DFT results

r2SCAN+U gives Mg3Co2Mn2O8 (space group C2/m) an E_form of -2.21 eV atom⁻¹.

a fit to the RPA's screening (on r2SCAN's bands) predicts that Rb2SrHfO4 (space group P2/c) has an inverse screening length of 1.39 Å⁻¹.

r2SCAN+rVV10 gives Cs6Li5AlAs2Te2S2 (space group Pccm) a volume per atom of 29.6 Å^3/atom.

r2SCAN+rVV10 gives Zn2InS4 (space group R-3m) a volume per atom of 20.4 Å^3/atom.